Computed values

When Ca-substituted polar orthorhombic HfO2 with Ca on 6.25% of cation sites and 3.12% of the O sites vacant to compensate it (uniform switching with polar-spacer interchange, (001) film, ε_biax = +2%, one quasirandom Hf30Ca2O62 cell) is calculated with DFT-LDA (remark: not checked against measurements), the switching barrier is 41.2 meV per formula unit, the energy of the reversed state relative to the start, with the dopants left in place is 35.2 meV per formula unit and the spontaneous polarization (half the charge switched along c) is 43.0 μC/cm².
We ran DFT-LDA on Mg and Zr co-doped wurtzite AlN (16.7% and 16.7% of cation sites, respectively) (-1% biaxially strained (0001) film, disorder represented by a single Al32Mg8Zr8N48 SQS, concerted polarization flip through the flat-layered hexagonal structure) (remark: not checked against measurements) and found that its switching barrier is 286.5 meV per formula unit, its energy of the reversed state relative to the start, with the dopants left in place is -6.3 meV per formula unit and its spontaneous polarization (half the charge switched along c) is 121.1 μC/cm².
When polar orthorhombic (Pca21) Hf0.5Zr0.5O2 with Ba on 6.25% of the cation sites and Ta on 12.5% of the cation sites (no applied stress, one quasirandom Hf13Zr13Ta4Ba2O64 supercell, single-domain homogeneous reversal by way of the T phase (P4_2/nmc)) is calculated with HSE06 on r2SCAN+rVV10 geometries (remark: not checked against measurements), the switching barrier is 33.4 meV per formula unit.
We ran r2SCAN+rVV10 on polar orthorhombic (Pca21) HfO2 with La on 6.25% of the cation sites and Nb on 6.25% of the cation sites (Hf28La2Nb2O64 SQS (one configuration), (001) film strained biaxially by +2%, collective polarization reversal, anions crossing the cation planes, Pbcm-mediated) (remark: not checked against measurements) and found that its switching barrier is 162.8 meV per formula unit, its energy of the reversed state relative to the start, with the dopants left in place is 1.8 meV per formula unit and its spontaneous polarization (half the charge switched along c) is 72.4 μC/cm².
We ran r2SCAN meta-GGA on Zn and Zr co-doped wurtzite Al0.75Sc0.25N (2.08% and 2.08% of cation sites, respectively) (cell relaxed to zero stress, single Al34Sc12ZrZnN48 SQS, lowest-energy polarization inversion path found with no imposed uniformity, 48 f.u.) (remark: not checked against measurements) and found that its switching barrier is 70.7 meV per formula unit.
When Ca and Ti co-doped wurtzite Al0.67Sc0.33N (8.33% and 8.33% of cation sites, respectively) (cell relaxed to zero stress, single Al24Sc16Ti4Ca4N48 SQS, lowest-energy polarization inversion path found with no imposed uniformity, 48 f.u.) is calculated with r2SCAN meta-GGA (remark: not checked against measurements), the switching barrier is 56.2 meV per formula unit.
When Zn and Hf co-doped wurtzite GaN (8.33% and 8.33% of cation sites, respectively) (film orientation (0001), -2% biaxial strain, single quasi-random Ga40Zn4Hf4N48 supercell, lowest unconstrained path located for switching 48 formula units) is calculated with DFT-LDA (remark: not checked against measurements), the switching barrier is 117.0 meV per formula unit.
When polar orthorhombic (Pca21) HfO2 with Er on 6.25% of the cation sites and compensating vacancies on 1.56% of the O sites ((001) film at 0% biaxial strain, one quasi-random Hf30Er2O63 cell, lowest unconstrained path found for polarization reversal in 32 formula units) is calculated with DFT-LDA (remark: not checked against measurements; the path passes a structure below both polar states), the switching barrier is 33.8 meV per formula unit.
When polar orthorhombic (Pca21) ZrO2 with Ge on 3.12% of the cation sites and Ce on 3.12% of the cation sites (stress-free, one SQS (Zr30GeCeO64), homogeneous switching, polar layers become spacers and spacers become polar) is calculated with r2SCAN meta-GGA (remark: not checked against measurements), the switching barrier is 22.3 meV per formula unit, the energy of the reversed state relative to the start, with the dopants left in place is 1.1 meV per formula unit and the spontaneous polarization (half the charge switched along c) is 45.3 μC/cm².
When polar orthorhombic (Pca21) Hf0.5Zr0.5O2 with Zn on 3.12% of the cation sites and W on 3.12% of the cation sites (cell relaxed to zero stress, single Hf15Zr15ZnWO64 SQS, all units switched together through Pbcm, oxygen penetrating the cation planes) is calculated with DFT (PBEsol) (remark: not checked against measurements), the switching barrier is 147.5 meV per formula unit, the energy of the reversed state relative to the start, with the dopants left in place is 0.2 meV per formula unit and the spontaneous polarization (half the charge switched along c) is 68.4 μC/cm².
We ran HSE06 on r2SCAN+rVV10 geometries on orthorhombic Pca2_1 HfO2 with Y and Ti on 12.5% and 6.25% of the cation sites and compensating V_O on 3.12% of the O sites (cell relaxed to zero stress, single Hf26Y4Ti2O62 SQS, lowest-energy polarization inversion path found with no imposed uniformity, 32 f.u.) (remark: not checked against measurements; the polar phase is strongly distorted) and found that its switching barrier is 48.3 meV per formula unit.
We ran HSE06 on r2SCAN+rVV10 geometries on Ca,O-codoped wurtzite Al0.75Sc0.25N with 2.08% of the cation sites occupied by Ca and 2.08% of the anion sites by O (stress-free, one Al35Sc12CaN47O SQS, homogeneous ferroelectric reversal along the path through the layered-hexagonal nonpolar reference) (remark: not checked against measurements) and found that its switching barrier is 126.1 meV per formula unit.
When cation-deficient wurtzite ZnO with 6.25% of cation sites vacant to compensate Ga on 12.5% of cation sites (stress-free, one Zn39Ga6O48 SQS, homogeneous ferroelectric reversal along the path through the layered-hexagonal nonpolar reference) is calculated with r2SCAN+rVV10 (remark: not checked against measurements), the switching barrier is 62.6 meV per formula unit and the energy of the reversed state relative to the start, with the dopants left in place is 6.9 meV per formula unit.
When Zn-substituted polar orthorhombic Hf0.5Zr0.5O2 with Zn on 3.12% of cation sites and 1.56% of the O sites vacant to compensate it (uniform switching with polar-spacer interchange, (111) film, ε_biax = +2%, one quasirandom Zr16Hf15ZnO63 cell) is calculated with HSE06 on r2SCAN+rVV10 geometries (remark: not checked against measurements; may be too low, as this method's own top may lie elsewhere; another path to the same state is lower), the switching barrier is 29.9 meV per formula unit.
We ran DFT-LDA on Zn-substituted polar orthorhombic ZrO2 with Zn on 3.12% of cation sites and 1.56% of the O sites vacant to compensate it (film orientation (001), -2% biaxial strain, single quasi-random Zr31ZnO63 supercell, lowest unconstrained path located for switching 32 formula units) (remark: not checked against measurements; the path passes a structure below both polar states) and found that its switching barrier is 26.9 meV per formula unit.
When wurtzite AlN with Ca on 8.33% of the cation sites and Ti on 8.33% of the cation sites ((0001) film at -1% biaxial strain, one quasi-random Al40Ca4Ti4N48 cell, uniform polarization reversal through the layered hexagonal structure) is calculated with HSE06 on r2SCAN+rVV10 geometries (remark: not checked against measurements), the switching barrier is 438.9 meV per formula unit.